DFT results

Crystal	Space group	Theory	Result
CaZnPF	P4/nmm	DFT (r2SCAN)	electron density-of-states effective mass 0.39 mₑ; Nc at 300 K 6.1e+18 per cm³; energy distance from the lowest conduction band to the next 0.40 eV; effective mass of a hole (m*h) 0.54 mₑ; hole DOS effective mass 4.3 mₑ; effective valence band density of states (300 K) 2.3e+20 per cm³
Y3SbO7	Cmcm	DFT (r2SCAN)	average Bader volume of Y 12.4 Å³; average Bader volume of Sb 8.9 Å³; average Bader volume of O 14.2 Å³
L21 PrCu2In	-	DFT (r2SCAN)	optical absorption per unit volume of a small spherical particle in water between 400 and 700 nm 15 μm²/μm³; optical absorption per unit volume of a small spherical particle in water between 700 and 1350 nm 6.7 μm²/μm³
V4OF11	P1	r2SCAN+U	electron effective mass 9.30 mₑ
MnIn2HfO6	R3	r2SCAN+U	electron density-of-states effective mass 0.33 mₑ; Nc at 300 K 4.7e+18 per cm³; separation between the lowest conduction band and the next one of the same spin 1.76 eV; effective mass of a hole (m*h) 14 mₑ; hole DOS effective mass 14 mₑ; effective valence band density of states (300 K) 1.3e+21 per cm³
Cs2PbF5	Immm	DFT (r2SCAN)	Cs 5p orbital occupancy per atom 5.9; normalized first moment of the occupied Cs 5p projected density of states about EF -7.18 eV; Pb 6s orbital occupancy per atom 1.4; normalized first moment of the occupied Pb 6s projected density of states about EF -6.07 eV; Pb 6p orbital occupancy per atom 0.7; normalized first moment of the occupied Pb 6p projected density of states about EF -4.77 eV
K2CdNpS4	P2/m	hybrid DFT (HSE06)	theoretical band-gap energy 2.34 eV
Fe2MnAl	Immm	DFT (r2SCAN)	DOS(EF) 0.59 per eV per atom